Simulation summary

compound & space group & case & theory & result & experiment \\
\hline
beta-copper(I) tetraiodomercurate(II) & No. 121 & - & PBEsol & enthalpy of formation -0.38 eV/atom & - \\
NbVW2Ge4Si4 & No. 47 & +6.75% shear strain between [010] and [100] & PBE & density of electronic states g(E) within roughly 0.4 eV on either side of the Fermi level 0.302 states/eV per atom; E_strained − E_unstrained 15.11 meV per atom; shear stress 5.388 GPa & - \\
4H-silicon carbide & - & -1.2% biaxial strain in the (0001) plane & HSE06@PBE & theoretical electronic band gap 3.08 eV & unstrained SiC (4H, P63mc): band gap = 3.23 eV (indirect) \\
CdHgTe2 & P-4m2 & at 4 GPa & PBEsol & a-axis length 4.488 Å; lattice parameter c 6.314 Å; mass per unit volume 7.418 g cm⁻³; average distance from each atom to its closest neighbor 2.741 Å; distance from mercury to the closest atom in its first coordination shell 2.749 Å; maximum first-shell bond length around mercury 2.749 Å & - \\